crystal & system & functional & remark & ¹¹⁵In isotropic hyperfine constant [MHz] & anisotropic ¹¹⁵In hyperfine interaction constant b (A∥ = a + 2b) [MHz] \\
\hline
c-indium(III) oxide & Ag$_{\mathrm{In}}$ defect, charge -1, spin 1/2, on the In site with 6 O at a mean 2.19 Å, about C2 symmetry, nucleus: In with 6 O at 2.13 to 2.25 Å, 3.43 Å from the atom with the most spin, mean of 2 alike & r²SCAN on HSE06 geometries & the isotropic part lacks core polarization & -22.6 & 0.32 \\